1. RuIr3O8 (C2/m), +1.5% shear strain between [001] and [100]: TPSS density of states within about 0.4 eV of the Fermi level 0.469 states/eV per atom
2. AlInGa2O6 (P-3m1), +1% biaxial strain in the (0001) plane: PBEsol (remark: doubtful) hole mass (harmonic mean over directions) 1.917 m_e